* lone Ge ad-atom on Mo(110): RPBE (remark: the same calculation in r2SCAN+rVV10 missed its lab check on barriers) Ed (hopping, easiest direction) 0.563 eV
* isolated W adatom on Cu(100) with 25% Al in the top layer: RPBE (remark: not checked against measurements; the adatom is metastable, as it's lower once it enters or rearranges the surface; functionals disagree on its spin; the added element's arrangement is assumed) Ed (hopping, easiest direction) 0.698 eV
* lone Ir ad-atom on Ru(0001): DFT (PBEsol) (remark: the same calculation in r2SCAN+rVV10 missed its lab check on barriers) Ed (hopping, easiest direction) 0.554 eV
* lone tungsten adatom on W(100): RPBE (remark: the same calculation in r2SCAN+rVV10 missed its lab check on barriers; probably depends on the cell's size) Ed (hopping, easiest direction) 1.935 eV, exchange diffusion barrier with a surface atom 2.079 eV